DFT results

formula & symmetry & theory & result \\
\hline
rhombohedral LiAgF6 & R-3 & r2SCAN & electron density of states mass 25 m_e; effective density of conduction states at 300 K 3.1e+21 per cm³; distance to the next conduction band 0.00 eV; hole mass 4.7 m_e; hole density of states mass 13 m_e; effective density of valence states at 300 K 1.2e+21 per cm³ \\
trigonal SrInPuCl6 & P-31c & r2SCAN+rVV10 & electron density of states mass 16 m_e; effective density of conduction states at 300 K 1.6e+21 per cm³; distance to the next conduction band of its spin 0.00 eV; distance to the conduction bottom of the other spin 1.62 eV; hole density of states mass 23 m_e; effective density of valence states at 300 K 2.8e+21 per cm³ \\
Tl2AgCuI4 & I-42m & r2SCAN+rVV10 & electron density of states mass 0.49 m_e; effective density of conduction states at 300 K 8.6e+18 per cm³; distance to the next conduction band 1.45 eV; hole mass 4.2 m_e; hole density of states mass 8.2 m_e; effective density of valence states at 300 K 5.9e+20 per cm³ \\
LiMgVF6 & P42nm & r2SCAN+U & electron density of states mass 30 m_e; effective density of conduction states at 300 K 4.1e+21 per cm³; distance to the next conduction band of its spin 0.00 eV; distance to the conduction bottom of the other spin 1.26 eV; hole mass 18 m_e; hole density of states mass 12 m_e \\
tetragonal C6H10AuCl & P41 & r2SCAN+rVV10 & electron density of states mass 5.8 m_e; effective density of conduction states at 300 K 3.5e+20 per cm³; distance to the next conduction band 0.00 eV; hole mass 2.7 m_e; hole density of states mass 6.9 m_e; effective density of valence states at 300 K 4.6e+20 per cm³ \\
trigonal Cs3CaZn2F9 & P-3m1 & r2SCAN & electron density of states mass 0.52 m_e; effective density of conduction states at 300 K 9.5e+18 per cm³; distance to the next conduction band 2.49 eV; hole mass 4.3 m_e; hole density of states mass 15 m_e; effective density of valence states at 300 K 1.4e+21 per cm³ \\
monoclinic NaCuInCl6 & C2 & r2SCAN+rVV10 & electron density of states mass 14 m_e; effective density of conduction states at 300 K 1.4e+21 per cm³; distance to the next conduction band of its spin 2.35 eV; hole mass 4.0 m_e; hole density of states mass 8.3 m_e; effective density of valence states at 300 K 6e+20 per cm³ \\
tetragonal NaAgCoBr4 & I-4 & r2SCAN+U+rVV10 & electron density of states mass 14 m_e; effective density of conduction states at 300 K 1.3e+21 per cm³; distance to the next conduction band of its spin 0.00 eV; distance to the conduction bottom of the other spin 0.64 eV; hole mass 3.3 m_e; hole density of states mass 1.8 m_e \\
monoclinic Rb2NdBiS4 & P2/m & r2SCAN+rVV10 & electron density of states mass 0.66 m_e; effective density of conduction states at 300 K 1.3e+19 per cm³; distance to the next conduction band 0.37 eV; hole mass 0.81 m_e; hole density of states mass 1.3 m_e; effective density of valence states at 300 K 3.6e+19 per cm³ \\
K6PbO5 & I4mm & r2SCAN & electron density of states mass 0.55 m_e; effective density of conduction states at 300 K 1e+19 per cm³; distance to the next conduction band 2.57 eV; hole mass 11 m_e; hole density of states mass 11 m_e; effective density of valence states at 300 K 8.9e+20 per cm³ \\
orthorhombic ordered Rb1.5Na0.5S & Ibam & r2SCAN+rVV10 & electron density of states mass 0.33 m_e; effective density of conduction states at 300 K 4.8e+18 per cm³; distance to the next conduction band 1.37 eV; hole mass 5.0 m_e; hole density of states mass 6.1 m_e; effective density of valence states at 300 K 3.8e+20 per cm³ \\
triclinic C17H15ClO3S & P-1 & r2SCAN+rVV10 & electron density of states mass 7.9 m_e; effective density of conduction states at 300 K 5.6e+20 per cm³; distance to the next conduction band 0.01 eV; hole mass 17 m_e; hole density of states mass 10 m_e; effective density of valence states at 300 K 8.5e+20 per cm³ \\
triclinic C12H18CdN10O10P2 & P-1 & r2SCAN+rVV10 & electron density of states mass 8.2 m_e; effective density of conduction states at 300 K 5.9e+20 per cm³; distance to the next conduction band 0.17 eV; hole mass 5.8 m_e; hole density of states mass 4.9 m_e; effective density of valence states at 300 K 2.8e+20 per cm³ \\
TlRa2LaCu2O7 & Pmm2 & r2SCAN & electron density of states mass 2.3 m_e; effective density of conduction states at 300 K 9e+19 per cm³; distance to the next conduction band of its spin 0.00 eV; hole mass 0.58 m_e; hole density of states mass 2.9 m_e; effective density of valence states at 300 K 1.3e+20 per cm³ \\
trigonal Ce6TiSi2S14 & P3 & r2SCAN & electron density of states mass 2.3 m_e; effective density of conduction states at 300 K 8.9e+19 per cm³; distance to the next conduction band of its spin 0.02 eV; distance to the conduction bottom of the other spin 0.27 eV; hole mass 9.1 m_e; hole density of states mass 5.0 m_e \\
triclinic Ca2CoAlO5 & P1 & r2SCAN+U & electron density of states mass 2.0 m_e; effective density of conduction states at 300 K 6.9e+19 per cm³; distance to the next conduction band of its spin 4.91 eV; distance to the conduction bottom of the other spin 0.20 eV; hole mass 1.3 m_e; hole density of states mass 3.0 m_e \\
orthorhombic Pb2MnWO6 & Pnma & r2SCAN+U & electron density of states mass 4.4 m_e; effective density of conduction states at 300 K 2.3e+20 per cm³; distance to the next conduction band of its spin 0.03 eV; hole mass 6.8 m_e; hole density of states mass 10 m_e; effective density of valence states at 300 K 8.1e+20 per cm³ \\
monoclinic C13H9ClO4 & P21 & r2SCAN+rVV10 & electron density of states mass 2.7 m_e; effective density of conduction states at 300 K 1.1e+20 per cm³; distance to the next conduction band 0.00 eV; hole mass 3.6 m_e; hole density of states mass 6.3 m_e; effective density of valence states at 300 K 3.9e+20 per cm³ \\
α-RbN3 & I4/mcm & r2SCAN & electron density of states mass 1.3 m_e; effective density of conduction states at 300 K 3.8e+19 per cm³; distance to the next conduction band 0.13 eV; hole mass 2.5 m_e; hole density of states mass 3.1 m_e; effective density of valence states at 300 K 1.4e+20 per cm³ \\
rhombohedral Ho2SiI2 & R-3m & r2SCAN+rVV10 & electron density of states mass 1.6 m_e; effective density of conduction states at 300 K 5e+19 per cm³; distance to the next conduction band 2.62 eV; hole mass 0.82 m_e; hole density of states mass 1.8 m_e; effective density of valence states at 300 K 6e+19 per cm³ \\
orthorhombic RbB3H8 & Cmcm & r2SCAN & electron density of states mass 1.8 m_e; effective density of conduction states at 300 K 5.9e+19 per cm³; distance to the next conduction band 0.00 eV; hole mass 2.5 m_e; hole density of states mass 3.2 m_e; effective density of valence states at 300 K 1.5e+20 per cm³ \\
rhombohedral TlAc(SeO3)2 & R-3 & r2SCAN & electron density of states mass 2.3 m_e; effective density of conduction states at 300 K 8.7e+19 per cm³; distance to the next conduction band 0.40 eV; hole mass 1.8 m_e; hole density of states mass 1.8 m_e; effective density of valence states at 300 K 5.8e+19 per cm³ \\
orthorhombic KAgO2 & Pmmm & r2SCAN & electron density of states mass 1.7 m_e; effective density of conduction states at 300 K 5.7e+19 per cm³; distance to the next conduction band 4.83 eV; hole mass 1.9 m_e; hole density of states mass 2.0 m_e; effective density of valence states at 300 K 7.2e+19 per cm³ \\
triclinic C22H20N6O10Zn & P-1 & r2SCAN+rVV10 & electron density of states mass 2.5 m_e; effective density of conduction states at 300 K 9.7e+19 per cm³; distance to the next conduction band 0.74 eV; hole mass 2.6 m_e; hole density of states mass 3.7 m_e; effective density of valence states at 300 K 1.8e+20 per cm³ \\
monoclinic MnP4O12 & P21 & r2SCAN+U & electron density of states mass 6.8 m_e; effective density of conduction states at 300 K 4.4e+20 per cm³; distance to the next conduction band of its spin 0.00 eV; distance to the conduction bottom of the other spin 0.94 eV; hole mass 28 m_e; hole density of states mass 12 m_e \\
monoclinic KTbGeS4 & P21 & r2SCAN+rVV10 & electron density of states mass 2.6 m_e; effective density of conduction states at 300 K 1e+20 per cm³; distance to the next conduction band 0.31 eV; hole mass 0.89 m_e; hole density of states mass 2.1 m_e; effective density of valence states at 300 K 7.4e+19 per cm³ \\
Ca2MnTa2O8 & C2/c & r2SCAN+U & electron density of states mass 8.0 m_e; effective density of conduction states at 300 K 5.6e+20 per cm³; distance to the next conduction band of its spin 0.00 eV; hole mass 11 m_e; hole density of states mass 12 m_e; effective density of valence states at 300 K 1e+21 per cm³ \\
monoclinic Li2NiMn(PO4)2 & P21/m & r2SCAN+U & electron density of states mass 14 m_e; effective density of conduction states at 300 K 1.4e+21 per cm³; distance to the next conduction band of its spin 0.19 eV; hole density of states mass 19 m_e; effective density of valence states at 300 K 2e+21 per cm³; distance to the next valence band of its spin 0.12 eV \\
trigonal KNaPb2As2 & P3m1 & r2SCAN+rVV10 & electron density of states mass 1.1 m_e; effective density of conduction states at 300 K 2.7e+19 per cm³; distance to the next conduction band 0.50 eV; hole mass 0.40 m_e; hole density of states mass 1.4 m_e; effective density of valence states at 300 K 4.2e+19 per cm³ \\
trigonal Nb3SeIBr3Cl3 & P3m1 & r2SCAN+rVV10 & electron density of states mass 6.2 m_e; effective density of conduction states at 300 K 3.8e+20 per cm³; distance to the next conduction band 0.66 eV; hole mass 7.9 m_e; hole density of states mass 13 m_e; effective density of valence states at 300 K 1.2e+21 per cm³ \\
Rb2CuCr4O14·2H2O & P-1 & r2SCAN & electron density of states mass 10 m_e; effective density of conduction states at 300 K 8.4e+20 per cm³; distance to the next conduction band of its spin 0.59 eV; distance to the conduction bottom of the other spin 0.58 eV; hole density of states mass 17 m_e; effective density of valence states at 300 K 1.7e+21 per cm³ \\
triclinic C8H8ClCuN2 & P-1 & r2SCAN+rVV10 & electron density of states mass 10 m_e; effective density of conduction states at 300 K 8.3e+20 per cm³; distance to the next conduction band 0.00 eV; hole mass 3.7 m_e; hole density of states mass 8.4 m_e; effective density of valence states at 300 K 6.1e+20 per cm³ \\